DFT results

With DFT-HSE06, we obtain for Ca5Ge2N6 (C2/c) a calculated least direct gap of 3.36 eV and a calculated band gap with spin-orbit coupling of 3.19 eV.

With DFT-r2SCAN, we obtain for Sc3Zr3MnBi2 (P-62m) a states at the Fermi level per eV per atom of its element (Sc 3d) of 1.10, a states at the Fermi level per eV per atom of its element (Zr 4d) of 1.18, a states at the Fermi level per eV per atom of its element (Mn 3d) of 0.41, a states at the Fermi level per eV per atom of its element (Bi 6s) of 0.008 and a states at the Fermi level per eV per atom of its element (Bi 6p) of 0.18.

With r²SCAN+rVV10, we obtain for damaraite (Pb3O2(OH)Cl) an electron mass within layers of 0.49 m_e, an electron density of states mass of 0.53 m_e, an effective density of conduction states at 300 K of 9.7e+18 per cm³, a distance to the next conduction band of 0.56 eV, a hole mass of 2.4 m_e and a hole mass within layers of 5.1 m_e.

Calculations on CaFeIrSi2 (I-4m2) with DFT-r2SCAN yield a magnetic moment of 0.00 μB/atom.

Calculations on CsRb2InP2 (Ibam) with r²SCAN+rVV10 yield an electron effective mass of 0.23 m_e.

With r²SCAN shifted to the HSE06 gap, we obtain for alpha-caesium molybdate (Pnma) an onset of direct absorption at 1 per μm of 6.19 eV, a calculated onset above band gap of 0.00 eV, an onset of direct absorption at 10 per μm of 6.23 eV, a direct absorption at 589 nm of 0.00 per μm and an efficiency of an ideal solar cell 0.5 μm thick by direct absorption of 0.0 %.

With DFT-HSE06, we obtain for NaH3Se2O6 (P21/c) a calculated band gap of 5.74 eV. Experiment gives it an optical gap of 4.95 eV (α, single crystal, 293 K, optical absorption edge).

With DFT-r2SCAN, we obtain for K2TiHF7 (P21/m) a mean Bader basin volume (K) of 19.0 Å³, a mean Bader basin volume (Ti) of 6.4 Å³, a mean Bader basin volume (H) of 1.0 Å³ and a mean Bader basin volume (F) of 16.1 Å³.

Calculations on RaCeCl4 (C2/c) with DFT-HSE06 yield a calculated band gap of 0.99 eV.

Calculations on Ir3Zn2Ga2 (R-3m) with DFT-r2SCAN yield a plasma frequency of 5.01 eV, a rms Fermi velocity of 5.79 ×10⁵ m/s, a resistivity times mean free path of 13.2 ×10⁻¹⁶ Ω m², a lowest plasma frequency of 4.32 eV, a highest plasma frequency of 5.32 eV and a resistivity times mean free path along best axis of 12.0 ×10⁻¹⁶ Ω m².

Calculations on Hf7B6CN2 (Cmmm) with DFT-r2SCAN yield a unscreened plasma energy of free electrons of 3.45 eV, a least unscreened plasma energy over polarisations of 1.87 eV, a lowest plasmon of 21.82 eV, a sunlight absorbed by an opaque piece of 46 %, a daylight through a 10 nm film of 26 % and a width of hyperbolic range of 0.00 eV.

Calculations on C24H32Cl12N6O2Pd3 (P-1) with r²SCAN+rVV10 yield an energy above hull of 173 meV/atom, a cohesive energy of 4.43 eV/atom and a density of 2.20 g/cm³.

With r²SCAN+U, we obtain for Mn7Si3O14 (P21) a magnetic moment of 0.00 μB/atom.

Calculations on ZnAl (P4/nmm) with DFT-r2SCAN yield a colour CIELAB (L*) of 92, a colour CIELAB (a*) of -2, a colour CIELAB (b*) of -4 and a colour CIELAB (C*) of 4.

With DFT-r2SCAN, we obtain for SrCuIn (P21/m) a colour CIELAB (L*) of 77, a colour CIELAB (a*) of 5, a colour CIELAB (b*) of 2 and a colour CIELAB (C*) of 5.

With DFT-r2SCAN, we obtain for Ca2Pd5Ga2Al (P4/mbm) a mean Bader basin volume (Ca) of 13.1 Å³, a mean Bader basin volume (Pd) of 22.3 Å³, a mean Bader basin volume (Ga) of 13.9 Å³ and a mean Bader basin volume (Al) of 8.9 Å³.